With HISS, we obtain for substitutional Ga on the As site near the interface of Al2O3 on cation-terminated In0.5Ga0.5As(001) (4.7 Å into the In0.5Ga0.5As from interface 2, the lower cation-terminated (001) face of In0.5Ga0.5As against Al2O3, at a site bonded to 2 Ga + 2 In) (remark: one site in one model; one charge is only metastable; not converged with the cell's size; the same calculation in HSE06 missed its lab check) an E(+2/+1) − EV, with EV of In0.5Ga0.5As of -0.14 eV.